DFT results

Q: What does r²SCAN give for monoclinic Sc4Ta2Sn3C3 (space group C2/c)?
A: The tantalum electric field gradient (V_zz) is 15.4 ×10²¹ V/m², the (V_xx − V_yy)/V_zz at the Ta site is 0.29, the magnitude of the Ta quadrupole coupling constant is 1177 MHz and the highest Ta NQR frequency is 250 MHz.

Task: estimate the r2SCAN+rVV10 result for Sn-119 Moessbauer spectrometry of orthorhombic Sr4SnSbO (space group Cmcm).
Answer: Sn Mössbauer shift δ (w.r.t. CaSnO3 or SnO2) 1.98 mm/s, QS(Sn) -1.11 mm/s, tin electric field gradient (V_zz) 12.9 ×10²¹ V/m² and (V_xx − V_yy)/V_zz at the Sn site 0.45

Q: What does r²SCAN give for monoclinic SrIr2P2 (space group C2/c)?
A: The stiffness coefficient c46 is 4.0 GPa.

Task: estimate the r²SCAN result for orthorhombic La3Sc2Ag3 (space group Immm).
Answer: average Bader charge of La 1.07 e, average Bader charge of Sc 0.66 e and average Bader charge of Ag -1.51 e